Computed values

Task: estimate the HSE result for the (P(Si)–O(C)) defect complex in 4H-SiC (P63mc, hexagonal).
Answer: Eb for p-type limit, EF = Ev (positive = bound) -1.71 eV, Eb for EF = Ev + Eg/2 (positive = bound) 0.26 eV, Eb for n-type limit, EF = Ec (positive = bound) 1.57 eV and Eb for neutral pair from neutral constituents (positive = bound) 1.57 eV

Q: What does HSE give for the (Ti(Hf)–Al(Hf)) defect complex in ferroelectric orthorhombic HfO2 (remark: Al_Hf–Ti_Hf(-8) may not be converged; some electrons of Al_Hf–Ti_Hf(-8) may be the host's own)?
A: The Eb for n-type limit, EF = Ec (positive = bound) is 0.31 eV.

Task: estimate the HSE result for the (v(Y)–N(O)) defect complex in cubic Y2O3 (Ia-3, cubic) (remark: N_O–v_Y(-4) may not be converged).
Answer: Eb for N(O)′ + v(Y)′′′ → (N(O)-v(Y))′′′′ (positive = bound) -1.55 eV

Q: What does r²SCAN give for the (v(F)–v(Ca)) defect complex in cubic CaF2?
A: The Eb for v(Ca)′ + v(F)^• → (v(Ca)-v(F))^× (positive = bound) is 0.94 eV, the Eb for v(Ca)′′ + v(F)^• → (v(Ca)-v(F))′ (positive = bound) is 1.42 eV and the Eb for v(Ca)′′ + v(F)^× → (v(Ca)-v(F))′′ (positive = bound) is 0.13 eV.

Q: What does r²SCAN give for the (O(i)–C(Si)) defect complex in β-Si3N4 (remark: C_Si–O_i(0) can rearrange into a lower defect; C_Si–O_i can rearrange into a lower defect)?
A: The Eb for C(Si)^× + O(i)^× → (C(Si)-O(i))^× (positive = bound) is 1.52 eV.

Task: estimate the HSE result for the (Te(As)–Ga(As)) defect complex in ZB GaAs.
Answer: Eb for Ga(As)^× + Te(As)^• → (Ga(As)-Te(As))^• (positive = bound) 0.18 eV, Eb for Ga(As)′ + Te(As)^• → (Ga(As)-Te(As))^× (positive = bound) 0.38 eV and Eb for Ga(As)′′ + Te(As)^• → (Ga(As)-Te(As))′ (positive = bound) 0.58 eV

Task: estimate the HSE result for the (N(O)–F(O)) defect complex in corundum (Al2O3) (remark: F_O–N_O(+4) may not be converged; the host may rearrange around F_O–N_O(+4)).
Answer: Eb for F(O)^• + N(O)^••• → (F(O)-N(O))^•••• (positive = bound) -0.98 eV

Q: What does r²SCAN give for Sc on Ga's site next to Sn on Ga's site in wurtzite GaN (P63mc)?
A: The Eb for Sc(Ga)^× + Sn(Ga)^• → (Sc(Ga)-Sn(Ga))^• (positive = bound) is 0.00 eV.